{"compound": "clean (1̄11)-oriented monoclinic ZrO₂ surface", "system": "surface Zr atom (bonded to 6 O, and to O of the adsorbate; 1.3 Å below the adsorbate-free surface's top heavy atom; one of 2 alike) beside reacted HCOOH (split into CHO2 (on Zr) and H (on O)), surface concentration Γ = 0.75 nm⁻²", "method": "r²SCAN on r²SCAN+rVV10 geometries", "remark": "other products may be lower", "net Bader charge of the zirconium atom in the ground state [e]": 2.66, "net Bader charge of the core-ionized zirconium atom, core-hole charge included [e]": 2.71, "difference between the highest and lowest initial-state Zr 3d5/2 shifts of like atoms [eV]": 0.15}